{"compound": "rhombohedral Ge3SiO8", "space_group": "R-3, #148", "system": "constrained to the Sn3SiO8 lattice", "method": "DFT-HSE06", "calculated min. direct gap [eV]": 0.980}